First-principles data

RuCuBi2O6 (space group R3) / PBEsol (remark: not the ground state) / heat of formation -1.00 eV per atom
ZnNbPt2 (space group P4/mmm) / PBEsol / heat of formation -0.67 eV per atom
Pb4Ge3Sn (space group R3m) / PBEsol / heat of formation 0.25 eV per atom
MoWFe8 (space group #65) / LDA (remark: doubtful: it includes the strain energy of another functional's geometry) / heat of formation 0.10 eV per atom
NaZnP (space group P63/mmc) / PBEsol / heat of formation -0.41 eV per atom
RuNi2Ag (space group #166) / LDA (remark: doubtful: it includes the strain energy of another functional's geometry) / heat of formation 0.22 eV per atom
BeMgZn2Te4 (space group #111) / HSE06 / heat of formation -0.65 eV per atom
Ti3Ta3Si4 (space group Amm2) / AM05 (remark: doubtful: it includes the strain energy of another functional's geometry) / heat of formation -0.83 eV per atom
LuInTa2O8 (space group #8) / r2SCAN+D3(BJ)-ATM (remark: doubtful: it includes the strain energy of another functional's geometry) / heat of formation -3.02 eV per atom
Lu4SnC2Bi (space group #187) / AM05 / heat of formation -0.62 eV per atom
Rb2H2Se (space group #15) / SevenNet-l3i5+D3(BJ) (machine-learned potential) / heat of formation -0.61 eV per atom
Y2SbTe (space group #166) / HSE06 / heat of formation -1.52 eV per atom